First-principles data

formula & space group & case & method & remark & substitution energy E$_{sub}$ [eV] \\
\hline
BaSrTi2O6 & I4mm & V substituting for Ti, 1 in 6 & PBE & doubtful: it includes the strain energy of another functional's geometry & 2.42 \\
LiKTe & P4/nmm, No. 129 & iodine substitutional on tellurium (I$_{\mathrm{Te}}$), biaxial ε$_{∥}$ = -1% on (001), doping level 1/8 & MACE-MPA-0+D3(BJ) (machine-learned potential) & - & -0.08 \\